Formula  System  Functional  Remark  Result
hydroxylated monoclinic HfO2(-111), with 2.3 terminal OH and 2.3 bridging OH per nm²  C atom (bonded to 3 H and N; one of 4 alike) of intact adsorbed Mo(NtBu)2(NMe2)2, coverage 0.57 per nm²  r2SCAN ΔSCF on r2SCAN+rVV10 geometries  its lab check passed, but had no case like this  C 1s core-level binding energy (CLBE, from the surface's pre-adsorption vacuum level, aligned to one measured peak) 289.88 eV
pristine C54 TiSi2(001)  C atom (bonded to 3 H and C; 3.2 Å above the adsorbate-free surface's top heavy atom; one of 5 alike) of intact adsorbed W(NtBu)2(NMe2)2, coverage 0.64 per nm²  RPBE ΔSCF on r2SCAN+rVV10 geometries  its lab check passed, but had no case like this; the thin slab distorts; the surface is metastable, as it has a lower form; partly dissociated, with a bond stretched by over 18%; a bond of the surface opens  C 1s BE (vs. E_F, one-point calibration to experiment) 284.48 eV
a-InGaZnO4 functionalized with OH at 6.9 groups/nm²  C atom (in a molecule with no bond to the surface; bonded to O and Mo; one of 6 alike) of intact adsorbed Mo(CO)6, coverage 0.86 per nm²  PBEsol ΔSCF on r2SCAN+rVV10 geometries  its lab check passed, but had no case like this; one small patch, and a learned potential made the glass; the surface is metastable, as it has a lower form  C 1s core-level binding energy (CLBE, from the surface's pre-adsorption vacuum level, aligned to one measured peak) 292.15 eV
clean β-Ga2O3(010) slab  C atom (in CH3; bonded to 3 H, and to Ga of the surface) of reacted AlMe2(OiPr) (split into C4H10AlO (on Ga and O) and CH3 (on Ga)), coverage 0.73 per nm²  r2SCAN ΔSCF on r2SCAN+rVV10 geometries  its lab check passed, but had no case like this; the surface is metastable, as it has a lower form; other products may be lower  C 1s core-level binding energy (CLBE, from the surface's pre-adsorption vacuum level, aligned to one measured peak) 289.53 eV
α-cristobalite SiO2(101) (Si-H density 4.9 nm⁻²)  C atom (in C5H9O2; bonded to 3 H and C; one of 2 alike) of reacted acetylacetone (enol) (turned into C5H9O2 (with H from the slab, on Si)), coverage 0.61 per nm²  r2SCAN ΔSCF on r2SCAN+rVV10 geometries  its lab check passed, but had no case like this; other products may be lower  C 1s core-level binding energy (CLBE, from the surface's pre-adsorption vacuum level, aligned to one measured peak) 290.02 eV
surface-fluorinated rutile TiO2(110) (5.2 F_t and 5.2 F_br per nm²)  C atom (bonded to 3 H and O) of intact adsorbed MeOH, coverage 0.87 per nm²  PBEsol ΔSCF on r2SCAN+rVV10 geometries  its lab check passed, but had no case like this; one of several forms of this termination; the surface is metastable, as it has a lower form  C 1s core-level binding energy (CLBE, from the surface's pre-adsorption vacuum level, aligned to one measured peak) 292.79 eV
bare (111) surface of cubic bixbyite Y2O3  C atom (in C2H5O; bonded to 3 H and C) of reacted EtOH (split into C2H5O (on Y) and H (on O)), coverage 0.52 per nm²  PBEsol ΔSCF on r2SCAN+rVV10 geometries  its lab check passed, but had no case like this; other products may be lower  C 1s core-level binding energy (CLBE, from the surface's pre-adsorption vacuum level, aligned to one measured peak) 290.15 eV
bare β-Si3N4(0001)  C atom (in C5H16NSi2; bonded to 3 H and Si; one of 5 alike) of reacted SiMe3(NHSiMe3) (split into C5H16NSi2 (on N and Si) and CH3 (on Si)), coverage 0.67 per nm²  r2SCAN ΔSCF on r2SCAN+rVV10 geometries  its lab check passed, but had no case like this; the surface is metastable, as it has a lower form; other products may be lower  C 1s core-level binding energy (CLBE, from the surface's pre-adsorption vacuum level, aligned to one measured peak) 289.94 eV
clean α-Al2O3(1-102) surface  C atom (bonded to 3 H and Si; one of 3 alike) of intact adsorbed SiMe3Cl, coverage 0.82 per nm²  PBEsol ΔSCF on r2SCAN+rVV10 geometries  its lab check passed, but had no case like this; at best metastable, as a reacted form is lower  C 1s core-level binding energy (CLBE, from the surface's pre-adsorption vacuum level, aligned to one measured peak) 289.78 eV
(111) surface of platinum with 25% of its fcc hollows occupied by oxygen in a 2×2 superstructure  C atom (in C2H3O; bonded to O and C, and to O of the surface) of reacted acetic acid (split into C2H3O (on O and Pt) and OH (on Pt)), coverage 0.94 per nm²  RPBE ΔSCF on r2SCAN+rVV10 geometries  other products may be lower  C 1s BE (vs. E_F, one-point calibration to experiment) 286.82 eV
(111) surface of TiN with a full NH overlayer where the next nitrogen layer would lie  C atom (in CH3O3S, which has no bond to the surface; bonded to 3 H and S) of reacted MeSO3H (split into CH3O3S (with no bond to the surface) and H (on N)), coverage 1.08 per nm²  r2SCAN ΔSCF on r2SCAN+rVV10 geometries  its lab check passed, but had no case like this; an idealized termination; other products may be lower; the hole is probably overscreened in this small cell; a charge-transfer final state, so the main line may lie higher  C 1s BE (vs. E_F, one-point calibration to experiment) 286.25 eV
uncovered (110) face of tungsten  C atom (bonded to 2 H and C, and to 2 W of the surface) of intact adsorbed C2H4, coverage 0.88 per nm²  RPBE ΔSCF on r2SCAN+rVV10 geometries  its lab check passed, but had no case like this  C 1s BE (vs. E_F, one-point calibration to experiment) 284.16 eV
bare Mo(110)  C atom (bonded to O and 2 C, and to Mo of the surface; C-O 1.40 Å, C-C 1.46 to 1.51 Å, C-surface Mo 2.22 Å; one of 2 alike) of intact adsorbed Ru(acac)3, coverage 0.65 per nm²  PBEsol ΔSCF on r2SCAN+rVV10 geometries  its lab check passed, but had no case like this; partly dissociated, with a bond stretched by over 18%; at best metastable, as a reacted form is lower  C 1s BE (vs. E_F, one-point calibration to experiment) 285.38 eV
bare 4H-SiC(11-20)  surface C atom (bonded to H and 3 Si; level with the adsorbate-free surface's top heavy atom) beside reacted EtOH (split into C2H5O (on Si) and H (on C)), coverage 0.93 per nm²  PBEsol ΔSCF on r2SCAN+rVV10 geometries  other products may be lower  C 1s core-level binding energy (CLBE, from the surface's pre-adsorption vacuum level, aligned to one measured peak) 288.96 eV; carbon 1s core-electron binding energy shift (ΔCEBE) from the same level in the substrate 0.86 eV
O(2×2)/Ru(0001) surface with hcp-site O at 1/4 ML coverage  C atom (bonded to 3 F, and to Ru of the surface) of intact adsorbed CF3, coverage 0.99 per nm²  r2SCAN ΔSCF on r2SCAN+rVV10 geometries  its lab check passed, but had no case like this  C 1s BE (vs. E_F, one-point calibration to experiment) 288.96 eV
AlN(0001) surface with three F atoms per four surface Al atoms  C atom (bonded to 3 H and C) of intact adsorbed EtOH, coverage 1.00 per nm²  PBEsol ΔSCF on r2SCAN+rVV10 geometries  its lab check passed, but had no case like this; the slab has an unscreened polarization field; the slab's own field lowers the top's lines by roughly 0.55 eV against the substrate's; a bond of the surface opens  C 1s core-level binding energy (CLBE, from the surface's pre-adsorption vacuum level, aligned to one measured peak) 290.70 eV